Ni5Sb4O15 (P-3) by r2SCAN => formation energy per atom -1.38 eV/atom
Mg5TeSe2S2 (I-4m2, #119) by r²SCAN+rVV10 => magnetic moment per atom 0.00 Bohr magnetons per atom
Tc3Ge (P63/mmc), (21-30) surface by r2SCAN => E_surf 1.77 J/m^2
Tm2Rh3Ge (20-25) surface (R-3m, #166) by r2SCAN => E_surf 1.71 J/m^2
Cs4Nb20S41 (P3m1, #156) by r²SCAN+rVV10 => formation energy per atom -1.32 eV/atom
Ba4C7 (P212121, #19) by r²SCAN+rVV10 => calculated density 4.55 g cm⁻³, decomposition energy (negative if stable) 23 meV per atom, E_coh per atom 5.84 eV/atom
CoNiSn3 (P3m1, #156) by r2SCAN => formation energy per atom 0.12 eV/atom
MnNiRh2Ga2 (1 0 0) surface (Immm, #71) by r2SCAN => E_surf 1.62 J/m^2
RbTa(PO4)2 (P-3, #147) by r2SCAN => G-modulus 23 GPa, Young's modulus (Y) 51 GPa
Hf2Ru4SnSi (P4/mmm) by r2SCAN => K_0 231 GPa
Mg2FeTi3N6 (1 0 0) surface (C2/m, #12), slab: large by RPBE => RPBE adsorption energy of H -0.51 eV, RPBE adsorption energy of OH -0.01 eV, RPBE ΔΔE_ads (H − OH) -0.49 eV
LaCuTe2 (Pnma, #62) by r²SCAN+rVV10 => mean atomic volume 28.0 Å3/atom